Computed values

Task: estimate the r2SCAN+rVV10 result for the reaction GeH4(g) + NH2* → NH(GeH3)* + H2(g) (exchange with a surface group; the molecule's Ge atom gives one of its own H atoms to the leaving group, and takes the surface's) at a surface Al atom on otherwise unpassivated AlN(10-10) surface (neighbouring N capped by H, 1.23 nm² simulation cell) (remark: not checked against measurements; a lower path may exist; the reference surface relaxed to a lower form; the surface rearranged as it relaxed).
Answer: activation energy referenced to an intermediate 3.38 eV, apparent activation energy (TS relative to the separated reactants) 2.28 eV and reverse reaction barrier relative to the adsorbed product state 2.31 eV

Q: What does rev-vdW-DF2 give for CN/η2-CuAl(001) (Al/Cu-terminated, b < c < a setting) (cell cross-section 1.23 nm^2) (remark: not checked against measurements; lies above a mixture of thinner and denser layers in rev-vdW-DF2)?
A: The E_f/adsorbate (mean) at 4.9 per nm², gas references CH₄, NH₃ and H₂ is 2.17 eV.